Relaxed structures from a DFT study of a Si vacancy near the interface of SiO2 on 4H-SiC(1-100)

They can include metastable forms and reference structures, such as a clean host or a free molecule. Learned potentials proposed many of the starting structures, and made any amorphous part.

A periodic cell (C160H8O138Si223, charge -4), relaxed in HSE06:
529
Lattice="12.3112 10.0772 0 -12.3112 10.0772 0 -0.1149 0.7693 25.09" pbc="T T T"
Si -4.681 5.162 0.214
Si 4.534 5.282 0.195
C -4.541 7.069 0.214
C 7.77 7.073 0.214
C -7.698 7.192 0.169
C 4.614 7.195 0.167
H -9.268 10.029 0.188
H 3.011 10.024 0.162
Si -4.681 15.247 0.21
Si 4.533 15.353 0.197
Si 1.483 5.294 0.337
C 1.495 7.184 0.253
Si 1.481 15.373 0.336
C 1.495 17.263 0.252
Si -1.561 5.142 0.382
C -1.564 7.035 0.385
Si -1.561 15.226 0.38
C -1.565 17.116 0.384
Si 3.03 2.784 1.141
C -3.156 4.539 1.146
Si -6.139 7.767 1.077
Si 6.173 7.775 1.083
Si 3.034 12.859 1.141
C -3.157 14.618 1.145
C -6.232 14.653 1.062
C 6.078 14.652 1.063
Si -0.015 2.645 1.18
C -0.004 4.535 1.188
C 3.04 4.677 1.194
Si -9.251 7.762 1.152
Si -3.092 7.752 1.222
Si -0.026 7.758 1.205
Si 3.063 7.766 1.152
Si 9.219 7.761 1.226
C -9.261 9.629 1.21
C -3.115 9.649 1.2
C -0.074 9.636 1.211
C 3.039 9.634 1.187
C -6.136 9.651 1.178
C 6.175 9.655 1.171
C 9.198 9.654 1.194
Si -0.011 12.726 1.18
Si -6.21 12.769 1.158
Si -3.122 12.775 1.249
Si 6.104 12.76 1.161
C -0.008 14.612 1.188
C 3.036 14.756 1.193
Si -0.029 17.841 1.206
C -0.065 19.717 1.198
Si -3.124 2.689 1.253
C 1.535 2.086 2.04
Si -7.715 10.279 2.04
Si 4.59 10.277 2.031
C -7.756 12.176 2.011
C 1.532 12.163 2.04
C 4.551 12.179 2.007
C -1.56 2.081 2.081
Si -10.808 10.269 2.061
Si -4.642 10.266 2.112
Si -1.583 10.262 2.117
Si 1.508 10.269 2.06
Si 7.67 10.263 2.131
Si 10.731 10.26 2.117
C -4.674 12.161 2.08
C -1.565 12.155 2.083
C 7.637 12.162 2.079
Si -6.195 5.208 2.899
Si -3.13 5.203 2.943
Si 6.115 5.224 2.895
C -6.158 7.114 2.864
C 3.058 7.136 2.924
C 6.154 7.115 2.863
Si -3.129 15.296 2.939
C 3.057 17.214 2.927
Si -0.025 5.197 2.968
Si 3.051 5.253 2.966
C -3.099 7.105 2.961
C -0.02 7.1 2.952
Si -0.027 15.281 2.968
Si 3.049 15.325 2.965
C -3.1 17.184 2.961
C -0.022 17.177 2.951
Si 1.51 2.703 3.833
C -4.665 4.589 3.811
C -1.576 4.59 3.821
C 1.518 4.594 3.848
C 4.59 4.59 3.807
Si -4.644 7.729 3.829
Si 1.521 7.747 3.838
Si -7.706 7.752 3.796
Si 4.61 7.765 3.808
Si 7.668 7.751 3.846
C -10.805 9.634 3.829
C -7.71 9.641 3.811
C 1.501 9.634 3.828
C 4.588 9.646 3.776
C 10.746 9.625 3.838
Si -7.738 12.786 3.809
Si -4.657 12.788 3.844
Si -1.566 12.78 3.847
Si 1.523 12.781 3.832
Si 4.587 12.776 3.819
C -4.665 14.669 3.811
C -1.582 14.659 3.82
C 1.513 14.671 3.848
C 4.584 14.677 3.808
Si 1.512 17.824 3.839
Si -1.58 2.692 3.859
Si -1.557 7.731 3.85
C -4.639 9.62 3.857
C -1.573 9.621 3.862
C 7.671 9.623 3.858
Si 7.654 12.762 3.862
Si -1.564 17.821 3.865
Si -0.043 0.175 4.741
C -0.026 2.079 4.714
Si -9.263 10.259 4.709
Si -6.184 10.263 4.719
Si -3.105 10.258 4.745
Si -0.025 10.259 4.732
Si 3.066 10.252 4.714
C -9.263 12.154 4.703
C -6.196 12.155 4.694
C -3.109 12.153 4.721
C -0.027 12.156 4.713
C 3.046 12.155 4.701
C 6.11 12.154 4.69
C 9.205 12.153 4.718
Si 6.127 10.245 4.773
Si 9.197 10.24 4.814
Si -4.652 5.207 5.608
Si -1.574 5.227 5.606
Si 1.508 5.226 5.627
Si 4.588 5.231 5.588
C -7.718 7.132 5.571
C -4.642 7.115 5.594
C -1.556 7.123 5.611
C 1.513 7.119 5.612
C 4.591 7.095 5.569
C 7.669 7.119 5.598
Si -4.651 15.328 5.599
Si -1.571 15.307 5.604
Si 1.506 15.304 5.627
Si 4.591 15.306 5.591
C -1.557 17.164 5.611
C 1.513 17.196 5.613
C 5.998 9.585 6.406
Si -0.052 2.696 6.494
C -3.084 4.611 6.47
C -0.037 4.595 6.496
C 3.054 4.587 6.497
Si -6.177 7.736 6.475
Si -3.102 7.734 6.493
Si -0.026 7.744 6.503
Si 3.075 7.753 6.479
Si 6.142 7.819 6.481
Si 9.202 7.818 6.503
C -9.251 9.632 6.483
C -6.175 9.629 6.483
C -3.101 9.628 6.507
C -0.043 9.631 6.502
C 3.015 9.635 6.489
C 9.337 9.586 6.45
Si 6.172 12.743 6.487
Si 9.16 12.746 6.52
Si -9.272 12.78 6.477
Si -6.185 12.789 6.463
Si -3.103 12.79 6.496
Si -0.031 12.782 6.489
Si 3.06 12.773 6.479
C -6.19 14.665 6.465
C -3.106 14.668 6.482
C -0.042 14.664 6.5
C 3.049 14.672 6.493
C 6.098 14.684 6.453
Si -0.045 17.83 6.501
Si 3.057 17.821 6.483
C 0.001 19.711 6.509
Si 4.64 10.241 7.327
C -7.72 12.152 7.324
C 4.585 12.151 7.321
C 7.661 12.308 7.34
C -1.558 2.085 7.394
C 1.5 2.077 7.355
Si 10.697 10.247 7.375
Si -10.803 10.258 7.372
Si -7.717 10.258 7.353
Si -4.639 10.261 7.371
Si -1.564 10.265 7.394
Si 1.505 10.258 7.37
C -4.647 12.153 7.351
C -1.563 12.162 7.394
C 1.494 12.154 7.354
C -6.167 7.115 8.244
C 6.149 7.117 8.243
Si -6.183 15.326 8.229
Si 6.133 15.283 8.225
Si -3.114 5.21 8.253
Si -0.056 5.219 8.278
Si 3.057 5.227 8.278
C -3.099 7.119 8.268
C -0.037 7.117 8.287
C 3.064 7.116 8.268
Si -3.106 15.328 8.259
Si -0.052 15.307 8.278
Si 3.06 15.293 8.278
C -3.1 17.195 8.27
C -0.038 17.194 8.287
C 3.062 17.192 8.269
Si 1.48 2.693 9.119
C -4.656 4.608 9.113
C 1.489 4.585 9.143
Si -7.688 7.726 9.134
Si -4.636 7.738 9.146
Si 1.52 7.743 9.142
Si 4.642 7.747 9.128
Si 7.68 7.821 9.143
C -7.713 9.613 9.119
C -4.63 9.629 9.142
C 4.6 9.614 9.119
Si 7.664 12.74 9.053
Si -7.717 12.786 9.072
Si -4.647 12.793 9.113
Si 1.493 12.77 9.117
Si 4.612 12.76 9.062
C -4.655 14.669 9.094
C 1.488 14.662 9.144
Si 1.507 17.82 9.143
Si -1.579 2.693 9.169
C -1.585 4.601 9.207
C 4.611 4.591 9.162
Si -1.582 7.743 9.175
C -10.806 9.628 9.156
C -1.555 9.635 9.173
C 1.499 9.628 9.155
C 10.761 9.637 9.179
Si -1.559 12.794 9.178
C -1.585 14.679 9.207
C 4.609 14.665 9.162
Si -1.597 17.841 9.171
C 7.692 9.587 9.292
C -9.257 12.121 9.902
C -6.201 12.143 9.948
C 3.052 12.12 9.901
C 6.11 12.14 9.95
Si -9.253 10.224 9.996
Si 3.081 10.221 9.988
Si 6.186 10.243 9.951
Si -6.182 10.262 9.981
Si -3.094 10.273 10.035
Si 9.171 10.255 10.009
C -3.116 12.153 10.011
C 9.196 12.153 10.015
C -0.013 2.095 10.102
Si -0.019 10.268 10.072
C -0.015 12.172 10.1
Si -0.04 20.342 10.07
Si -4.662 5.231 10.831
Si -4.659 15.321 10.836
Si 1.48 5.234 10.902
C -7.644 7.11 10.925
C -4.63 7.14 10.941
C 1.518 7.123 10.925
C 4.668 7.112 10.926
Si 1.482 15.311 10.902
C 1.517 17.201 10.926
Si -1.603 5.247 11.003
Si 4.652 5.226 10.964
C -1.602 7.148 10.988
C 7.681 7.105 10.95
Si -1.6 15.341 11.005
Si 4.655 15.287 10.962
C -1.602 17.226 10.991
Si -9.279 12.775 11.591
Si 3.041 12.769 11.588
C 3.033 4.584 11.73
Si 6.076 12.74 11.676
Si -6.244 12.751 11.693
C 3.033 14.661 11.73
C -3.194 4.563 11.781
Si 3.118 7.698 11.756
Si -6.136 7.803 11.818
Si -0.03 7.756 11.794
Si 6.186 7.816 11.819
C -9.235 9.564 11.785
C 3.07 9.567 11.786
C -6.173 9.678 11.752
C -3.089 9.696 11.831
C 6.114 9.684 11.782
Si -3.102 12.762 11.776
Si 9.204 12.753 11.763
C -6.106 14.615 11.844
C -3.189 14.632 11.773
C 6.207 14.624 11.849
Si -0.04 17.841 11.796
Si 3.108 17.768 11.758
Si -0.02 2.744 11.904
C -0.047 4.645 11.917
Si -3.137 7.818 11.86
C -0.021 9.622 11.877
C 9.244 9.701 11.863
Si -0.011 12.828 11.906
C -0.048 14.723 11.918
Si -3.147 17.907 11.862
C -0.016 19.703 11.885
C 1.614 2.049 12.638
Si -7.721 10.279 12.632
Si 4.589 10.278 12.649
Si 7.648 10.325 12.65
C 1.614 12.128 12.638
C -7.798 12.167 12.576
C -4.709 12.197 12.622
C 4.515 12.172 12.577
C 7.602 12.197 12.625
C -1.576 2.093 12.706
Si -10.745 10.221 12.668
Si 1.573 10.223 12.664
Si -4.663 10.334 12.652
C -1.574 12.161 12.701
Si -1.547 10.293 12.773
Si 10.755 10.296 12.787
O -3.616 4.942 13.139
O -3.609 15.002 13.134
O 3.267 6.922 13.219
O 3.276 16.998 13.219
O -0.078 7.097 13.302
O -0.069 17.178 13.305
Si 2.981 5.333 13.422
Si 2.983 15.407 13.424
O -5.929 7.514 13.457
O 6.383 7.502 13.467
O -3.336 7.574 13.501
Si -5.156 14.519 13.488
Si 7.154 14.51 13.49
O -3.336 17.64 13.512
Si 0.082 5.5 13.59
Si 0.084 15.584 13.591
H -1.642 2.492 13.725
H -1.644 12.555 13.722
O 2.12 2.52 13.926
O 2.117 12.599 13.925
O -4.999 12.908 13.862
O 7.318 12.909 13.871
H -7.677 9.834 14.041
H 4.554 9.865 14.071
Si -8.554 12.858 14.096
Si 3.759 12.856 14.092
O 1.56 5.242 14.18
O -10.57 9.726 14.213
O -4.7 9.734 14.175
O 1.705 9.728 14.211
O 7.612 9.735 14.187
O 1.561 15.323 14.18
O 3.989 4.405 14.314
Si -4.653 8.108 14.311
Si 7.659 8.11 14.312
O 3.987 14.481 14.319
O -1.49 9.841 14.362
O 10.863 9.872 14.389
O -5.678 5.114 14.835
O -0.91 5.094 14.809
O -5.669 15.18 14.842
O -0.911 15.172 14.805
O -8.124 12.173 15.474
O 4.178 12.174 15.477
Si 1.763 9.014 15.644
Si 1.774 19.09 15.647
O 2.792 7.755 15.739
O 2.805 17.83 15.743
O -4.649 7.839 15.914
O 7.663 7.834 15.92
Si -1.12 9.426 15.879
Si -1.109 19.506 15.897
O 0.241 8.54 15.969
O 0.256 18.619 15.977
Si 6.113 15.237 16.349
Si -0.959 4.678 16.362
O 5.078 6.417 16.448
Si -0.966 14.767 16.36
Si -6.201 15.244 16.352
O -1.268 3.091 16.455
O -7.221 6.416 16.461
O -1.282 13.182 16.457
O -2.343 8.692 16.613
O -2.337 18.764 16.615
O -10.006 10.105 16.74
O 2.292 10.105 16.738
Si -8.31 7.534 16.822
Si 3.994 7.537 16.814
O -0.797 10.705 16.8
O 11.524 10.687 16.85
Si -8.107 12.924 16.9
Si 4.197 12.927 16.899
O -6.824 13.875 16.952
O 5.485 13.873 16.953
O 2.962 3.857 17.119
O -2.17 5.435 17.103
O -7.667 9.029 17.087
O 4.634 9.033 17.079
O 2.959 13.943 17.117
O -2.18 15.523 17.095
O 0.457 4.924 17.151
O -4.878 5.262 17.232
Si -3.799 8.358 17.223
Si 8.515 8.361 17.22
O 0.45 15.009 17.151
O -4.891 15.354 17.246
Si -0.604 2.039 17.484
Si -0.608 12.12 17.468
O 0.945 2.425 17.737
Si -8.7 10.157 17.701
Si 3.601 10.159 17.697
O 0.939 12.508 17.72
Si 1.535 14.009 17.846
Si 1.539 3.927 17.853
O -8.107 11.652 17.913
O 4.189 11.656 17.914
Si -3.514 5.529 17.994
O -4.523 9.637 17.97
O 7.791 9.641 17.97
Si -3.518 15.617 17.996
O 3.268 7.12 18.208
O 3.27 17.197 18.214
O -3.636 7.138 18.318
O -3.633 17.224 18.325
O -1.272 2.178 18.941
O -1.269 12.229 18.932
O -3.447 4.371 19.147
O -3.444 14.449 19.141
O -9.099 9.612 19.178
O 3.205 9.612 19.173
O 1.811 4.336 19.39
O 1.807 14.412 19.385
Si -8.967 8.035 19.549
Si 3.345 8.035 19.543
Si -4.297 10.208 19.506
Si 8.015 10.208 19.505
O -2.728 9.803 19.65
O 9.586 9.81 19.649
O -4.431 11.872 19.784
O 7.88 11.872 19.787
O -7.493 7.784 20.149
O 4.82 7.787 20.14
Si -3.767 13.343 20.313
Si 8.542 13.34 20.318
O 2.088 7.641 20.45
O -0.606 8.191 20.362
O -0.606 18.272 20.364
Si -1.038 2.191 20.542
O -5.307 9.324 20.473
O 7.006 9.323 20.472
Si -1.037 12.261 20.533
O 2.085 17.72 20.452
Si -1.639 9.393 20.768
Si -1.639 19.475 20.768
Si 1.21 4.361 20.89
Si 1.206 14.438 20.885
O 0.184 3.119 21.03
O 0.183 13.192 21.019
O -2.419 2.816 21.096
O 0.408 5.768 21.055
Si 0.627 7.375 21.077
Si -6.21 8.079 21.081
Si 6.101 8.079 21.078
O -0.786 10.747 21.055
O 11.527 10.751 21.053
O -2.416 12.891 21.085
O 0.404 15.845 21.05
Si 0.623 17.452 21.078
O -5.387 6.688 21.256
O 6.921 6.687 21.252
O -4.537 14.278 21.43
O 7.768 14.276 21.432
O 2.433 4.162 21.961
O -2.624 8.973 21.965
O 9.686 8.979 21.963
O 2.427 14.24 21.959
Si -4.518 5.659 22.18
Si -4.517 15.74 22.177
O -3.078 6.436 22.346
O -3.078 16.52 22.344
O -6.837 8.36 22.531
O 5.467 8.354 22.526
O 0.645 7.92 22.578
O 0.645 17.991 22.581
Si -2.934 7.889 23.092
O -9.371 8.987 23.14
O 2.939 8.992 23.142
Si -2.937 17.973 23.091
Si 2.743 4.521 23.517
Si 2.738 14.599 23.516
Si -7.836 8.937 23.644
Si 4.478 8.942 23.643
O -4.991 5.477 23.725
Si 1.414 8.803 23.677
O -11.548 10.31 23.689
O 0.756 10.307 23.701
O 4.988 10.498 23.746
O -4.989 15.553 23.723
Si 1.411 18.881 23.674
O 4.094 5.427 23.766
O -7.331 10.497 23.756
O 4.089 15.506 23.766
O 1.459 5.433 23.919
O -4.309 8.229 23.923
O 7.998 8.23 23.919
O -1.82 10.948 23.916
O -4.659 10.976 23.884
O 7.658 10.984 23.877
O 10.497 10.955 23.91
O 1.453 15.512 23.918
H -1.626 5.51 24.056
O -1.661 8.109 24.066
H -1.629 15.586 24.055
O -1.663 18.19 24.065
Si -0.326 1.041 24.589
O 2.86 3.269 24.576
Si -0.332 11.115 24.596
Si -6.131 11.194 24.586
Si 6.186 11.196 24.585
Si -3.239 11.284 24.636
Si 9.075 11.287 24.636
O 2.851 13.348 24.574
O -0.085 2.658 24.78
O -0.096 12.731 24.784
O -6.344 12.801 24.765
O 5.966 12.804 24.761
O -3.23 12.903 24.835
O 9.088 12.908 24.832
